{"compound": "Si(100)-(2×1) slab fully H-capped at the dimers, one H per dimer atom", "system": "etch step (*Si)SiF3 + HF(g) → *SiH + SiF4(g) (HF breaking the last Si-Si back bond; once the site has reacted with 2 HF), 1.18 nm² surface cell", "method": "ωB97M-V//r²SCAN+rVV10 with a CCSD(T) cluster correction", "remark": "not checked against measurements", "adsorption energy before reaction (negative if bound) [eV]": -0.24, "reaction energy (from the separated reactants to the separated products) [eV]": -1.54, "reaction energy (from the separated reactants to the adsorbed products, before desorption) [eV]": -1.81, "desorption energy of the gaseous product [eV]": 0.28}
{"compound": "α-cristobalite SiO2(101) at a single-silanol coverage of 4.9 groups/nm²", "system": "etch step (*O)3SiH + HF(g) → (*O)2SiHF + *OH (HF breaking the Si-O back bond), 1.63 nm² surface cell", "method": "r²SCAN+rVV10", "remark": "not checked against measurements", "adsorption energy before reaction (negative if bound) [eV]": -0.69, "reaction energy (from the separated reactants to the product) [eV]": -0.02, "reaction energy (from the separated reactants to the product, at the best site found) [eV]": -0.47}